compound & symmetry & system & theory & remark & substitutional energy [eV] \\
\hline
Ta3Al2C & P4132 & Hf substituting for Ta, 1 in 12 & PBEsol & - & -0.17 \\
Mo2Sb3 & C2/m & point defect Bi_Sb (site 3 of 3), 1 out of 18 & SOGGA & doubtful: it includes the strain energy of another functional's geometry & 0.72 \\
Be4CoAl & F-43m & Ir substituting for Co, 1 in 8 & r2SCAN+rVV10 & - & -1.56 \\
CuZnAs & F-43m & Ga substituting for Zn, 1 in 8 & MS-B86bl & doubtful: it includes the strain energy of another functional's geometry & 0.05 \\
LaAuSi & P-6m2 & point defect K_La, 1 out of 8 & PBEsol & - & 2.56 \\
Sc4InBiO & P2_1/m & point defect Mo_Sc (site 1 of 3), 1 out of 16 & r2SCAN & doubtful: the cells may be in different spin or electronic states, so their differences needn't come from the stated change & 2.71 \\
ScNbPd14 & P4/mmm & point defect Pt_Pd (site 2 of 5), 1 out of 28 & SCAN+rVV10 & doubtful: it includes the strain energy of another functional's geometry & 0.02 \\
SnSi3C2Ge2 & P3m1 & Bi substituting for Si (next to 3 C and 1 Ge), 1 in 12 & PBEsol+D3 & doubtful: it includes the strain energy of another functional's geometry & 0.45 \\
CsYZnSe3 & Cmcm & point defect Sb_Se (4-fold site), 1 out of 18 & r2SCAN+D3(BJ)-ATM & doubtful: it includes the strain energy of another functional's geometry & 3.21 \\
Sr2Ag4BiSb3 & C222 & point defect As_Sb (4-fold site), 1 out of 9 & r2SCAN+D3(BJ)-ATM & - & 0.09 \\
Pb5Sn2Se2Te5 & Cm & Li substituting for Pb (site 2 of 5), 1 in 15 & BEEF-vdW & doubtful: it includes the strain energy of another functional's geometry & -0.26 \\
HfZrBi & Pnma & point defect Pb_Bi, 1 out of 8 & r2SCAN+SOC & doubtful: it includes the strain energy of another functional's geometry & 0.23 \\
W5Mo7 & C2/m & point defect Nb_W (next to 6 Mo and 2 W), 1 out of 15 & PBEsol & - & -0.38 \\
Hf5NbIn2 & C2/m & Zn substituting for In, 1 in 8 & SevenNet-0 (machine-learned potential) & - & 0.14 \\
CdSiN2 & Pna2_1 & point defect P_N (site 2 of 2), 1 out of 16 & vdW-DF2 & doubtful: it includes the strain energy of another functional's geometry & 2.17 \\
Ti5Ta & P-62m & vanadium-for-Ta substitution, 1 out of 6 & PBEsol & - & 0.14 \\
In4GaN5 & I-4 & point defect C_N (next to 4 In), 1 out of 15 & r2SCAN & - & 3.28 \\
Pt5SnSb & P4/mmm & point defect In_Sb, 1 out of 4 & r2SCAN & - & -0.38 \\
Zr2AuB2 & Cmmm & point defect Sc_Zr, 1 out of 12 & r2SCAN+D3(BJ)-ATM & - & 0.19 \\
hexagonal InGaO3 & P6_3/mmc & point defect Ca_In, 1 out of 6 & LDA & doubtful: it includes the strain energy of another functional's geometry & -0.97 \\
Zr6NbAu & C2/m & Ga substituting for Au, 1 in 4 & PBEsol & doubtful & -0.23 \\
TiSnS2Se2 & P-3m1 & Nb substituting for Ti, 1 in 4 & PET-OMat-S+D3(BJ) (machine-learned potential) & - & 1.02 \\
ZnO2 & Pa-3 & Pb substituting for Zn, 1 in 16 & r2SCAN+rVV10 & - & 2.18 \\
Mg5PdZn2 & Fmmm & point defect Au_Pd, 1 out of 8 & r2SCAN & - & -0.13 \\